- aqueous [BiF(H2O)7]²⁺ ion, dodecahedral geometry, singlet state: B3LYP-D4/C-PCM with 12 explicit outer waters ⟨d(Bi–F)⟩ 2.307 Å, average Bi–Ow bond distance 2.556 Å, number of hydrogen bonds accepted from the solute by outer-shell water molecules 13, number of hydrogen bonds accepted from outer-sphere water molecules 5